Computed values

At the the study of doping limits (r²SCAN, against HSE06's band edges) level, SnSi4Te4Se in R3m shows an upper limit of the Fermi level under n-type doping, measured down from the CBM of 0.94 eV and a p-type doping limit relative to the valence band maximum of -0.33 eV. At the the study of doping limits (r²SCAN+rVV10, against HSE06's band edges) level, CsCdP (cesium cadmium phosphide) in P4/nmm shows an upper limit of the Fermi level under n-type doping, measured down from the CBM of -0.32 eV, a p-type doping limit relative to the valence band maximum of -0.36 eV and a lower of the two doping limits, each measured into the gap from its band edge of -0.36 eV. At the the study of doping limits (r²SCAN, against HSE06's band edges) level, InSbS3 in Pnma shows an upper limit of the Fermi level under n-type doping, measured down from the CBM of 0.26 eV, a p-type doping limit relative to the valence band maximum of 0.80 eV and a lower of the two doping limits, each measured into the gap from its band edge of 0.26 eV. At the the study of doping limits (r²SCAN, against HSE06's band edges) level, Sc2GeTe4 in C2/m shows an upper limit of the Fermi level under n-type doping, measured down from the CBM of 0.68 eV, a p-type doping limit relative to the valence band maximum of 0.40 eV and a lower of the two doping limits, each measured into the gap from its band edge of 0.40 eV. According to the study of doping limits (r²SCAN, against HSE06's band edges), Ca5Ge2As6 in Pbam has an upper limit of the Fermi level under n-type doping, measured down from the CBM of -0.58 eV and a p-type doping limit relative to the valence band maximum of -0.51 eV. According to the study of doping limits (r²SCAN+rVV10, against HSE06's band edges), Ga2SnTe in I-42d has an upper limit of the Fermi level under n-type doping, measured down from the CBM of 0.168 eV and a p-type doping limit relative to the valence band maximum of -0.16 eV. According to the study of doping limits (r²SCAN, against HSE06's band edges), AgZn2InS4 (silver zinc indium sulfide) in I-42m has an upper limit of the Fermi level under n-type doping, measured down from the CBM of 0.35 eV, a p-type doping limit relative to the valence band maximum of 0.64 eV and a larger of the doping-limit offsets E_C − E_lim(n) and E_lim(p) − E_V of 0.64 eV. At the the study of doping limits (r²SCAN, against HSE06's band edges) level, 2H beta-cuprous thiocyanate shows an upper limit of the Fermi level under n-type doping, measured down from the CBM of 1.96 eV. At the the study of doping limits (r²SCAN+rVV10, against HSE06's band edges) level, calcium lanthanum sulphide (CaLa2S4) in I-42d shows an upper limit of the Fermi level under n-type doping, measured down from the CBM of -0.01 eV and a p-type doping limit relative to the valence band maximum of 1.50 eV. At the the study of doping limits (r²SCAN, against HSE06's band edges) level, Cu2InGaTe4 (copper indium gallium telluride) in I-4 shows an upper limit of the Fermi level under n-type doping, measured down from the CBM of 0.429 eV and a p-type doping limit relative to the valence band maximum of -0.30 eV. At the the study of doping limits (r²SCAN+rVV10, against HSE06's band edges) level, BaAu2SiSe4 in C2221 shows an upper limit of the Fermi level under n-type doping, measured down from the CBM of 0.959 eV. At the the study of doping limits (r²SCAN, against HSE06's band edges) level, Cu4SnP10 (copper tin phosphide) in R3m shows an upper limit of the Fermi level under n-type doping, measured down from the CBM of -0.686 eV and a p-type doping limit relative to the valence band maximum of 0.10 eV. According to the study of doping limits (r²SCAN+rVV10, against HSE06's band edges), thallium cyanamide (Tl2CN2) in P-1 has an upper limit of the Fermi level under n-type doping, measured down from the CBM of 0.40 eV, a p-type doping limit relative to the valence band maximum of 0.34 eV and a larger of the doping-limit offsets E_C − E_lim(n) and E_lim(p) − E_V of 0.40 eV. According to the study of doping limits (r²SCAN, against HSE06's band edges), trigonal diyttrium dioxide sulfide has an upper limit of the Fermi level under n-type doping, measured down from the CBM of -0.64 eV and a p-type doping limit relative to the valence band maximum of 0.28 eV. According to the study of doping limits (r²SCAN, against HSE06's band edges), Ba2DyBiO6 (barium dysprosium bismuth oxide) in C2/m has an upper limit of the Fermi level under n-type doping, measured down from the CBM of 0.44 eV and a p-type doping limit relative to the valence band maximum of 1.15 eV. At the the study of doping limits (r²SCAN+rVV10, against HSE06's band edges) level, ordered ZnSe0.8S0.2 in R3m shows an upper limit of the Fermi level under n-type doping, measured down from the CBM of 0.01 eV, a p-type doping limit relative to the valence band maximum of -0.53 eV and a lower of the two doping limits, each measured into the gap from its band edge of -0.53 eV. At the the study of doping limits (r²SCAN+rVV10, against HSE06's band edges) level, SnCdCuAgTe4 in I-4 shows an upper limit of the Fermi level under n-type doping, measured down from the CBM of 0.20 eV and a p-type doping limit relative to the valence band maximum of 0.00 eV. According to the study of doping limits (r²SCAN+rVV10, against HSE06's band edges), Mg3SeS2 in Cc has an upper limit of the Fermi level under n-type doping, measured down from the CBM of -0.60 eV and a p-type doping limit relative to the valence band maximum of 0.51 eV. According to the study of doping limits (r²SCAN+rVV10, against HSE06's band edges), CdBeS2 (cadmium beryllium sulfide) in Pna2_1 has an upper limit of the Fermi level under n-type doping, measured down from the CBM of 0.49 eV and a p-type doping limit relative to the valence band maximum of -0.23 eV. According to the study of doping limits (r²SCAN+rVV10, against HSE06's band edges), h-yttrium indate has an upper limit of the Fermi level under n-type doping, measured down from the CBM of -0.81 eV and a p-type doping limit relative to the valence band maximum of 0.82 eV. At the the study of doping limits (r²SCAN, against HSE06's band edges) level, Si2BP in I-42d shows an upper limit of the Fermi level under n-type doping, measured down from the CBM of -0.868 eV and a p-type doping limit relative to the valence band maximum of 0.12 eV. At the the study of doping limits (r²SCAN+rVV10, against HSE06's band edges) level, SnHgAg2Te2Se2 in C2 shows an upper limit of the Fermi level under n-type doping, measured down from the CBM of -0.15 eV and a p-type doping limit relative to the valence band maximum of 0.23 eV. At the the study of doping limits (r²SCAN, against HSE06's band edges) level, silver tetrathioarsenate (Ag3AsS4) in Pmn2_1 shows an upper limit of the Fermi level under n-type doping, measured down from the CBM of 0.375 eV. At the the study of doping limits (r²SCAN+rVV10, against HSE06's band edges) level, Na2Zn2Se3 (sodium zinc selenide) in C2/c shows an upper limit of the Fermi level under n-type doping, measured down from the CBM of 0.45 eV and a p-type doping limit relative to the valence band maximum of 0.41 eV. At the the study of doping limits (r²SCAN, against HSE06's band edges) level, ilmenite magnesium metastannate shows an upper limit of the Fermi level under n-type doping, measured down from the CBM of 0.12 eV, a p-type doping limit relative to the valence band maximum of 2.02 eV and a lower of the two doping limits, each measured into the gap from its band edge of 0.12 eV. At the the study of doping limits (r²SCAN, against HSE06's band edges) level, CaZn2As2 (calcium zinc arsenide) in P-3m1 shows an upper limit of the Fermi level under n-type doping, measured down from the CBM of 0.30 eV and a p-type doping limit relative to the valence band maximum of -1.09 eV. At the the study of doping limits (r²SCAN+rVV10, against HSE06's band edges) level, CsSbS2 in P2_1/c shows an upper limit of the Fermi level under n-type doping, measured down from the CBM of 0.66 eV. At the the study of doping limits (r²SCAN+rVV10, against HSE06's band edges) level, Cd3BeS4 (cadmium beryllium sulfide) in I-42m shows an upper limit of the Fermi level under n-type doping, measured down from the CBM of -0.29 eV and a p-type doping limit relative to the valence band maximum of 0.00 eV. According to the study of doping limits (r²SCAN+rVV10, against HSE06's band edges), Ga2GeSe in I-42d has an upper limit of the Fermi level under n-type doping, measured down from the CBM of 0.22 eV, a p-type doping limit relative to the valence band maximum of 0.12 eV and a lower of the two doping limits, each measured into the gap from its band edge of 0.12 eV. According to the study of doping limits (r²SCAN, against HSE06's band edges), SrBiO3 in P21/c has an upper limit of the Fermi level under n-type doping, measured down from the CBM of 0.55 eV and a p-type doping limit relative to the valence band maximum of 0.13 eV. According to the study of doping limits (r²SCAN, against HSE06's band edges), YInS3 (yttrium indium sulfide) in P2_12_12_1 has an upper limit of the Fermi level under n-type doping, measured down from the CBM of 0.37 eV. According to the study of doping limits (r²SCAN, against HSE06's band edges), Hg4SiS6 in Cc has an upper limit of the Fermi level under n-type doping, measured down from the CBM of -0.58 eV.